DFT results

SCAN run on LaIrSi3 [I4mm], Al(Si) (5-fold site), 16.7% Al finished: density of states within about 0.4 eV of the Fermi level = 0.297 states/eV per atom
DFT (PBEsol) run on LaAsTe [Pnma] finished: energy of formation = -1.32 eV per atom
DFT (PBE) run on Cu4Al3 [R-3m], Ge(Al) (next to 9 Al and 3 Cu), 16.7% Ge finished: density of states within about 0.4 eV of the Fermi level = 0.317 states/eV per atom
WC run on rock-salt MgSe [Fm-3m], (110) surface, 9.7 Å film (remark: doubtful: it includes the strain energy of another functional's geometry) finished: surface energy = 0.85 J/m²